Q: What does harmonic transition-state theory on optB88-vdW//rev-vdW-DF2 give for the reaction NiCp(NO)* + O* → Ni(NO)* + cyclo[CH(O)CHCHCHCH]* on Ni(111) (remark: the same calculation in rev-vdW-DF2 missed its lab check on barriers; a ligand is bound by another atom than usual; the barrier may be too low, as DFT didn't follow the whole path; only an estimate, as no saddle converged)?
A: The 300 °C reverse rate constant per site at unit coverages, log10(k/s⁻¹) is 4.7.

Q: What does DFT (r2SCAN) give for an In atom (with a share of the trapped electrons; neighbours O at 2.07, 2.18, 2.20, 2.37 and 2.37 Å; nearest metal In at 2.83 Å; 2.79 Å from the defect) at interstitial H (charge -1; as a hydroxyl; nearest metals Zn at 2.5 Å, Zn at 2.6 Å, In at 2.8 Å, Ga at 2.9 Å and Zn at 3.1 Å) in InGaZnO4 in a low-density amorphous state at 5.24 g/cm³ (remark: such values missed their lab check, which had only other elements; a learned potential made the glass; the structure isn't a minimum in HSE06; metals trap two of the electrons, and in HSE06 such forms are almost never as stable as charge +1)?
A: The ¹¹⁵In quadrupole coupling C_Q (eQV_zz/h) is -200 MHz and the asymmetry parameter of the nuclear quadrupole interaction is 0.34.

Q: What does rev-vdW-DF2 give for TaF5 adsorbed on Al-terminated Al3Ta(110) precovered with 2.9 I per nm² (1.4 nm² cell) (remark: an adsorbed state may be short-lived)?
A: The d_min(Ta_ads-Ta_surf) is 2.70 Å, the smallest bond length between Ta of the adsorbate and Al of the surface is 2.99 Å, the smallest bond length between F of the adsorbate and Al of the surface is 1.80 Å and the longest Ta–F bond in the adsorbed species is 2.21 Å.

Q: What does HSE06-D3(BJ)//r²SCAN+rVV10 with a ωB97M-V cluster correction give for the reaction F* + H* → HF(g) (recombinative desorption) at facing atoms of two dimer rows (Ge-F and Ge-H) on otherwise H-saturated Ge(001)(2×1) (2.56 nm² surface cell) (remark: not checked against measurements; a state with two lone dangling bonds may have a lower, spin-polarized form)?
A: The reaction energy, final state = products on the surface before desorption is 1.85 eV.

Q: What does DFT (r2SCAN) give for a Zn atom (bonded to 6 O; 3.52 Å from the defect) at an O vacancy holding one H (charge +1; as H on metal; the missing O was bonded to 2 In and 2 Zn; nearest metals Zn at 1.7 Å, Zn at 1.8 Å, In at 2.5 Å, In at 2.7 Å and Zn at 3.6 Å) in amorphous In-Ga-Zn oxide (In:Ga:Zn = 3:1:1) (remark: not checked against measurements; a learned potential made the glass; without the cell's charged background, about 0.2 eV higher per unit of positive charge; with the core hole its sign may differ)?
A: The ΔEB(Zn 1s, initial state) with respect to the pristine-film Zn average is -0.14 eV and the initial-state ΔBE(Zn 1s) vs. the same atom without the defect is -0.02 eV.

Q: What does binary-encounter-Bethe (BEB) theory on G0W0 levels//ωB97X-D3(BJ) give for gaseous GeCl2(NEtMe) (name: dichloro(ethylmethylamido)germanium) (remark: not checked against measurements)?
A: The total electron-impact ionization cross section Q_ion(10 eV) is 0.219 Å², the total electron-impact ionization cross section Q_ion(12 eV) is 0.822 Å², the total electron-impact ionization cross section Q_ion(15 eV) is 3.29 Å², the total electron-impact ionization cross section Q_ion(20 eV) is 8.29 Å², the total electron-impact ionization cross section Q_ion(30 eV) is 15.3 Å² and the total electron-impact ionization cross section Q_ion(50 eV) is 20.7 Å².

Q: What does DFT (r2SCAN) give for an O atom (bonded to 2 Ga and 1 Zn; 3.97 Å from the defect) at interstitial H (charge -1; as a hydroxyl; nearest metals Ga at 2.4 Å, Ga at 2.5 Å, In at 3.1 Å, Ga at 3.3 Å and Ga at 3.3 Å) in amorphous phase of In-Ga-Zn-O with 1:2:1 cation stoichiometry (remark: such values missed their lab check; a learned potential made the glass; metals trap two of the electrons, and in HSE06 such forms are almost never as stable as charge +1; includes a lasting rearrangement of the glass)?
A: The C_Q(¹⁷O) is 5.09 MHz and the asymmetry parameter of the nuclear quadrupole interaction is 0.56.

Task: estimate the PBEsol ΔSCF on r²SCAN+rVV10 geometries result for a surface O atom (bonded to Si, and to Ge of the adsorbate; level with the adsorbate-free surface's top heavy atom; one of 2 alike) beside the adsorbed product of the step O-H* + O-GeCl3* → (O)2GeCl2* + HCl (earlier: GeCl4 binds at O-H and loses Cl as HCl) on amorphous SiO2 bearing 4.1 OH groups per square nanometer (areal coverage of 0.69 per square nanometer) (remark: its lab check passed, but had no case like this; one small patch, and a learned potential made the glass; the surface is metastable, as it has a lower form; the product may have lower forms).
Answer: O 1s binding energy (referenced to the vacuum level of the adsorbate-free surface, calibrated to one measured line) 538.11 eV and O 1s chemical shift referenced to the substrate's own O 1s line -0.06 eV